Crystal & System & Theory & Remark & Result \\
\hline
gaseous PF3 & name: phosphorus trifluoride & ωB97M-V//ωB97X-D3(BJ) & - & fluorine 2p content of the orbital vacated by vertical electron removal 35 %; phosphorus 3s content of the orbital vacated by vertical electron removal 35 %; phosphorus 3p content of the orbital vacated by vertical electron removal 28 %; r$_{rms}$ of the orbital vacated on vertical ionisation 1.4 Å \\
gaseous c-C3F6O & name: hexafluoropropylene oxide & ωB97M-V//ωB97X-D3(BJ) & - & fluorine 2p content of the orbital vacated by vertical electron removal 38 %; carbon 2p content of the orbital vacated by vertical electron removal 29 %; oxygen 2p content of the orbital vacated by vertical electron removal 25 %; proportion of the orbital vacated on vertical ionisation lying outside the occupied shells of the free atoms 5 %; r$_{rms}$ of the orbital vacated on vertical ionisation 1.6 Å \\
gaseous SF4Br & name: bromotetrafluorosulfur & ωB97M-V//ωB97X-D3(BJ) & a species has a lower, rearranged form & fluorine 2p content of the orbital vacated by vertical electron removal 50 %; sulfur 3p content of the orbital vacated by vertical electron removal 24 %; sulfur 3s content of the orbital vacated by vertical electron removal 21 %; proportion of the orbital vacated on vertical ionisation lying outside the occupied shells of the free atoms 4 %; r$_{rms}$ of the orbital vacated on vertical ionisation 1.5 Å \\
gaseous PdF3 & name: palladium trifluoride & ωB97M-V//ωB97X-D3(BJ) & - & fluorine 2p content of the orbital vacated by vertical electron removal 51 %; palladium 4d content of the orbital vacated by vertical electron removal 47 %; r$_{rms}$ of the orbital vacated on vertical ionisation 1.5 Å \\